Simulation summary

We ran r2SCAN on interstitial Zn at the 90° Shockley partial in Si [Fd-3m] (Burgers vector 1/6⟨112⟩, line along ⟨110⟩, glide plane (111), core structure: glide set, with the single-period reconstruction, one defect per 15.4 Å of line) and found that its distance from Zn to its nearest atom (in the bulk, charge +1) is 2.46 Å, its Löwdin charge of Zn (in the bulk, charge +1) is 1.24 e and its Hirshfeld moment of Zn (in the bulk, charge +1) is 0.15 μB.

When interstitial Zn at the P-core 90° Lomer dislocation in GaP [F-43m] (Burgers vector 1/2⟨110⟩, line along ⟨110⟩, glide plane (001), core structure: 5/7 ring, one defect per 15.4 Å of line) is calculated with r2SCAN (remark: the crystal between the cell's cores is strongly sheared), the distance from Zn to its nearest atom (at the core, charge 0) is 2.30 Å, the Löwdin charge of Zn (at the core, charge 0) is 1.25 e, the distance of its best site from the core's centre (charge 0) is 3.9 Å and the excess Voronoi volume of its best site in the clean core (charge 0) is 11.2 %.

When substitutional Zn on the Au site at the 1/2⟨110⟩ 60° dislocation in Au [Fm-3m] (Burgers vector b = 1/2⟨110⟩, ξ = ⟨110⟩, glide on (111), linear defect density of 1 per 8.7 Å) is calculated with PBEsol, the distance from Zn to its nearest atom (in the bulk) is 2.84 Å and the Löwdin charge of Zn (in the bulk) is 0.85 e.